Computed values

orthorhombic hafnium germanate (Cmmm), +1% equibiaxial strain in (001) by PBEsol => strain energy 2.423 meV/atom, average in-plane stress (tensile positive) 3.808 GPa
tetragonal Ga2TiIn (P4/mmm) by HSE03 => softest optical mode frequency at q = 0 (negative if unstable) 109.6 cm⁻¹
Hf2SnS3Se3 (R3) by HSE06 => conduction-band effective mass 0.53 m0
rhombohedral RaNa4P2 (R-3m) by HSE06 => computed bandgap 1.3 eV